Simulation summary

## (100)-oriented ordered Mg0.5Zn0.5O surface in Pmmn, #59, 9.0 Å film
rigid-ion Morse (force field) results
surface energy: 2.0 J/m^2

## Ta5WRu4 in P4/mmm, #123
MACE-MPA-0 (machine-learned potential) results
cell volume per atom: 16 Å³/atom

## CoNiAs in F-43m, (110) surface, 3.8 Å film
vdW-DF3-opt1 results
work function Φ: 4.9 eV

## AgSbGa2S5, sheet
r2SCAN results
computed electronic gap between occupied and empty levels: 0.000 eV

## TiCu3Zn4 in P4/mmm, #123, Li_Cu (site 3 of 3), 1 in 12
r2SCAN results
substitutional energy: -0.5 eV

## α-Ta, Y_Ta, 6.25% Y
PBEsol results
density of states within about 0.4 eV of the Fermi energy: 1.329 states/eV per atom

## RhTeBr in P21/m, #11, 2D sheet, 1 layer
r²SCAN+rVV10 results
ionization potential: 6.1 eV

## MnCr2TaO8 in Cmmm, #65
PBEsol results
remark: not the ground state
cell volume per atom: 10 Å³/atom